Calculated properties

SOGGA11 gives C2GeSi in R3m, No. 160 (+0.5% uniaxial strain along [0001]) a strain energy of 0.374 meV/atom and a σ (uniaxial, tension positive) of 2.201 GPa.

DFT-PBEsol predicts that As4Ga2In3Sb in R3m, No. 160 (+2% biaxial strain in the (0001) plane, other dimensions held) has a strain energy of 8.477 meV/atom and a mean in-plane stress σ∥ (positive = tensile) of 2.383 GPa.

DFT-HSE06 predicts that L10 RhV has a density of electronic states g(E) within roughly 0.4 eV on either side of the Fermi level of 0.811 states/eV per atom.

RPA@r2SCAN gives Ta3W2 in R-3m a formation energy from the elements of -0.1 eV/atom.

DFT-r2SCAN gives LuGaAl2S6 in R3m (remark: without LO-TO splitting) a highest Γ-point phonon frequency of 540 cm-1.

DFT-r2SCAN gives HI2K in C2/c, No. 15 (remark: without LO-TO splitting) a highest Γ-point phonon frequency of 878 cm-1.

DFT-r2SCAN predicts that GeSi5Sn2 in P-42m, No. 111 (+3% uniaxial strain along [110]) has an average strain perpendicular to the loading direction of -0.623 %.

DFT (LDA) predicts that Ba2InZn in Fm-3m, No. 225 has a formation energy from the elements of -0.3 eV/atom.

DFT-r2SCAN gives Hf3S2Zr in P-3m1, No. 164 a formation energy from the elements of -1.2 eV/atom.

r2SCAN+D3(BJ) gives CFeSe2Ta in P3m1, No. 156 a density of electronic states g(E) within roughly 0.2 eV on either side of the Fermi level of 0.378 states/eV per atom.

DFT-r2SCAN gives Mg5Sr in P6/mmm, No. 191 (on the lattice of SrIn5) a ρ × λ parallel to the c axis of 13.14 10⁻¹⁶ Ω m².

DFT-PBEsol predicts that MoNiRuW in Pmm2, No. 25 has an average volume per atom of 14 Å^3/atom.

DFT-HSE06 gives C54 titanium digermanide in Fddd, No. 70 (-1% biaxial strain in the (100) plane) a lowest ω_opt(Γ) (< 0 if imaginary) of 95.21 cm-1.

DFT-HSE06 predicts that wurtzite cadmium telluride in P6_3mc, No. 186 (+1% biaxial strain in the (11-20) plane) has a lowest ω_opt(Γ) (< 0 if imaginary) of 31.21 cm-1.

DFT-PBEsol predicts that MgPd2Sc3 in P4/mmm, No. 123 (on the lattice of Sc3Pd2Zn) has an electrical resistivity at 300 K of 27 micro-ohm cm.

DFT-HSE06 gives CdGeO4Zn in Imma, No. 74 a calculated band-gap energy of 2.4 eV.

DFT-HSE06 predicts that CuGa2LiS2Se2 in C2, No. 5 has an average volume per atom of 21 Å^3/atom.

DFT-PBEsol predicts that OTi6 in P-31m, No. 162 (+1% uniaxial strain along [11-20]) has a lowest ω_opt(Γ) (< 0 if imaginary) of 144.1 cm-1.

DFT-PBEsol gives AlIn3O6 in P-6m2, No. 187 an average volume per atom of 12 Å^3/atom.

DFT-r2SCAN predicts that Al5As2P2Sb in R3m, No. 160 has an electron effective mass m* of 0.33 m_e.

revM11 gives CdF6Pt in R-3, No. 148 a calculated smallest direct gap of 10.54 eV.

PET-OMAD-S (machine-learned potential) gives HgZn3Se3Te in R3m an elastic stiffness constant C44 of 19.26 GPa, a polycrystalline Poisson's ratio ν (Hill average) of 0.325, a polycrystalline longitudinal sound velocity of 3.662 km/s, a polycrystalline shear wave velocity of 1.864 km/s and a θD^el of 212.0 K.

AM05 predicts that AsNbP5Ta2V3 in Cm, No. 8 has a density of electronic states g(E) within roughly 0.4 eV on either side of the Fermi level of 0.357 states/eV per atom.

DFT-PBEsol predicts that InPdSc in Cmcm, No. 63 has a θD^el of 247.5 K.

HSE06+D3(BJ) predicts that NbS2Te2Zr in Cm, No. 8 (remark: without LO-TO splitting) has a highest Γ-point phonon frequency of 358 cm-1.

DFT-PBEsol gives In2TeS in R3m an average volume per atom of 26 Å^3/atom.

GAM predicts that HfNiPtSi2 in I-4m2, No. 119 has an average volume per atom of 14 Å^3/atom.

DFT-PBEsol predicts that InNa3O8P2 in C2/m, No. 12 (remark: without LO-TO splitting) has a highest Γ-point phonon frequency of 1141 cm-1.

rVV10 predicts that Cl2La2SeTe in Pmm2, No. 25 has a maximum zone-centre vibrational frequency of the computational cell of 207.5 cm-1.

DFT-r2SCAN predicts that Heusler MnIr2Al in Fm-3m has a theoretical density of 14.16 g/cm3, a ⟨dNN⟩ of 2.609 Å, a cell parameter a of 6.025 Å and an average of the 8 shortest interatomic distances from the Ir site of 2.609 Å. Experiment gives it a = 6.025 Å (L21, 298 K).

HISS gives Al3BPAsSb2 in Amm2 an electron effective mass m* of 0.19 m_e.

DFT-PBEsol gives CuLuPdSn in F-43m, No. 216 a formation energy from the elements of -0.6 eV/atom.